First-principles data

[RPBE//r2SCAN+rVV10] otherwise clean Si0.5Ge0.5(001)-2×1, strained to the lattice of Si (−2.0%), reaction SiCl3* → SiCl2* + Cl* (decomposition of an adsorbed fragment; the group's Cl moves to a surface Si atom that is two bonds from its site, and its Si atom bonds to a surface Ge atom that is two bonds from its site) at the two atoms of one dimer (Si-SiCl3 and Si-Cl), 2.36 nm² cell (remark: not checked against measurements; one random arrangement of the alloy): reaction energy (to the product, at the best site found) = -0.42 eV
[transition-state theory on rev-vdW-DF2//r2SCAN+rVV10] amorphous InGaZnO4 with 6.9 OH per nm², reaction O-SiH(NMe2)2* + H2O → O-SiH(NMe2)(OH)* + HNMe2 (co-reactant's ligand exchange; following O-H* + SiH(NMe2)3 → O-SiH(NMe2)2* + HNMe2; the grafted Si is bonded to one O of the surface), 1.16 nm² cell (remark: r2SCAN+rVV10 missed its lab check on barriers; a higher saddle may lie on the way; one patch of a glass that a learned potential made): log10 of the rate of crossing the barrier in s⁻¹ (from the gas at 1 Torr, per free site, 100 °C) = 0.4, log10 of the rate of crossing the barrier in s⁻¹ (from the gas at 1 Torr, per free site, 200 °C) = 0.8, log10 of the rate of crossing the barrier in s⁻¹ (from the gas at 1 Torr, per free site, 300 °C) = 1.0, log10 of the rate of crossing the barrier in s⁻¹ (from the gas at 1 Torr, per free site, 400 °C) = 1.1, log10 of the rate constant of crossing the barrier in s⁻¹ (from the adsorbed state, 100 °C) = 2.2, log10 of the rate constant of crossing the barrier in s⁻¹ (from the adsorbed state, 200 °C) = 4.4
[HSE] wurtzite ZnO (space group P63mc), In on Zn's site next to a vacancy of O, net spin 0 μB at charge +3 and 1 μB at charge +2, in a metastable form at charge +3 (remark: one charge is never the lowest (negative U); the pair isn't bound at some charges; one vibration describes it poorly; such values missed their lab check): Huang Rhys factor (charge +3, from the geometry of charge +2) = 83, effective phonon energy (charge +3, along the +3/+2 configuration coordinate) = 10 meV, Huang Rhys factor (charge +2, from the geometry of charge +3) = 79, effective phonon energy (charge +2, along the +3/+2 configuration coordinate) = 15 meV, emission width at 0 K (electron capture at charge +3) = 0.35 eV
[r²SCAN] amorphous In-Ga-O with In:Ga = 1:5, Ga atom (bonded to 4 O at 1.84 to 1.91 Å) (the lower in coupling of 2 such), defect-free, quenched sample 8 (remark: such values missed their lab check; a learned potential made the glass): quadrupole coupling C_Q of ⁷¹Ga = -17.7 MHz, field-gradient asymmetry η = 0.70